{"formula": "heavily molybdenum-doped ZnO (P63mc, 6.25% of the zinc replaced, 2.6×10²¹ dopant atoms/cm³)", "case": "periodic array of neutral dopants, at the undoped r2SCAN lattice, site symmetry m, no spin-orbit coupling", "xc": "r2SCAN", "remark": "not checked against measurements; another form is close in energy, and other methods may prefer it", "first moment of the lowest majority-spin Mo d conduction-band level above the VBM [eV]": 1.19, "lower edge of the lowest majority-spin Mo d band in the conduction band relative to the VBM [eV]": 1.05, "top of the lowest majority-spin Mo d level in the conduction band above the valence band edge [eV]": 1.38, "occupancy of the lowest majority-spin Mo d level in the conduction band [%]": 100, "Mo weight of the lowest majority-spin Mo d level in the conduction band [%]": 74}